Computed values

| crystal | symmetry | system | method | remark | E_form [eV/atom] | experimental value |
|---|---|---|---|---|---|---|
| CrPI | - | sheet | rev-vdW-DF2 | - | 0.12 | - |
| ordered KCl0.5I0.25Br0.25 | P2/c, #13 | superlattice with 2/2 periodicity | MACE-MPA-0 (machine-learned potential) | - | -1.90 | - |
| ordered CsTaSe1.5S1.5 | P3m1, #156 | superlattice with 2/2 periodicity | PET-OMat-S (machine-learned potential) | - | -1.09 | - |
| Cd3ZnS2TeSe | Pm | 1 + 1 superlattice | DFT-r2SCAN | doubtful: it includes the strain energy of another functional's geometry | -0.74 | - |
| HgZnSiS4 | I-4, #82 | - | DFT-PBEsol | - | -0.57 | - |
| Mn2Fe2CoNi | P4mm | 2 + 2 superlattice | DFT-PBEsol | - | 0.12 | - |
| HfTiMo2CN3 | P3m1, #156 | superlattice with 2/2 periodicity | MACE-MPA-0 (machine-learned potential) | - | -0.69 | - |
| PtSeTe | P3m1, #156 | - | PET-MAD-S 1.6 (machine-learned potential) | doubtful: it relaxed to a cell whose proportions differ from the given one's by over 8% | -0.45 | - |
| A15 Mo3Ir | - | - | DFT-r2SCAN | - | -0.11 | - |
| CdSiSeTe2 | - | atomically thin sheet | rev-vdW-DF2 | - | -0.04 | - |
| La2AlGaO6 | P4/mmm | 2 + 2 superlattice | MACE-MPA-0 (machine-learned potential) | - | -3.12 | - |
| Zn2SnSiO6 | R3 | - | DFT-PBE | doubtful: it includes the strain energy of another functional's geometry | -1.72 | - |
| HfNbSi2C4 | P3m1, #156 | superlattice with 1/1 periodicity | PET-OMat-S (machine-learned potential) | - | 0.05 | - |
| La2SbO2 | I4/mmm, #139 | - | DFT-PBEsol | - | -2.78 | - |
| ordered PtNiGe0.5Si1.5 | Pm, #6 | - | DFT-PBE | doubtful: it includes the strain energy of another functional's geometry | -0.52 | - |
| ZrTaCN | P4/mmm, #123 | - | LAK | doubtful: it includes the strain energy of another functional's geometry | -1.14 | - |
| cristobalite-like GeSe2 | I-42d, #122 | - | revPBE | doubtful: it includes the strain energy of another functional's geometry | -0.20 | GeSe2 (phase not stated): formation enthalpy -93.2 kJ/mol (298.15 K) |
| Al2AsPS4Se4 | P2, #3 | superlattice with 1/1 periodicity | DFT (LDA) | doubtful: it includes the strain energy of another functional's geometry | -0.45 | - |
| ordered Hf0.5Ti0.5NbCN | P3m1, #156 | superlattice with 2/2 periodicity | DFT-r2SCAN | - | -1.21 | - |
| ordered AlSb0.5As0.5 | Pmn2_1, #31 | superlattice with 2/2 periodicity | PET-MAD-S 1.6 (machine-learned potential) | - | -0.41 | - |
| Mo2P2O | R-3m | - | BLYP | - | -0.59 | - |
| Ga2AlInN2As2 | P3m1 | 3 + 3 superlattice | rSCAN | doubtful: it includes the strain energy of another functional's geometry | -0.10 | - |
| La3Pb | Pm-3m, #221 | - | DFT-r2SCAN | - | -0.50 | - |
| FeNi2 | P-6m2 | - | PET-OMat-S (machine-learned potential) | - | 0.00 | - |